Calculated properties

DFT (r2SCAN) predicts that H interstitial defect in amorphous InGaZnO4, cooling rate = 270 K/ps (independent structural model 8 with 168 atoms) (remark: a learned potential made the glass; the activation energy is too high, to judge by measurements) has an Em (long-range, from the deepest site), q = +1 of 1.14 eV.

r²SCAN+rVV10 predicts that the band of the O-H stretch of weakly hydrogen-bonded OH bonded to Si (one mode per cell) at the reacting site before the step O-H* + HfCl4 → O-HfCl3* + HCl on a-SiO2 surface at a coverage of 4.1 OH/nm² (1.5 nm² supercell) (remark: one small patch, and a learned potential made the glass) has an average length of the stretching bonds of 0.966 angstrom, a bond-projected interatomic force constant in Cartesian coordinates of 47.7 eV/Å² and a H···O hydrogen-bond length of 2.30 angstrom.